RPBE run on F-decorated Σ5 (210)[001] symmetric tilt GB in face-centred cubic Rh, GB solute coverage = 1.24 atoms nm⁻² (remark: the same calculation in r2SCAN missed its lab check) finished: segregation energy from its most stable site in bulk Rh (negative if bound) (most stable site) = -1.18 eV